DFT results

Compound	Symmetry	Case	measured	Functional	Remark	Calculated band gap [eV]
1T-tin(IV) selenide	P-3m1	two-dimensional crystal, 3 monolayers	SnSe2 (P-3m1): band gap = 1.0 eV (n-type)	RPBE	-	0.73
palladium(110) surface	Fm-3m	film thickness 21.9 Å	bulk Pd (Fm-3m): band gap = 0 eV (a metal, no gap)	r²SCAN	-	0.00
ordered In0.5Ga0.5AlO3	P-3m1	-	-	PBE+D3(BJ)	-	2.74
Mn2SrAs2(11-20) surface	P-3m1	film thickness 4.0 Å	-	PBE	not the ground state	0.00
BiTl2SbSe4(010) surface	C2/m	film thickness 10.5 Å	-	HSE06	-	0.20
Mo2As3P	Cm	-	-	optB88-vdW	-	0.00
CaSc2CO2	I4/mmm	(100) surface, 3.9 Å film	-	PBE	-	0.51
LaC2	-	(001) film, about 13 Å thick	-	PBE	-	0.00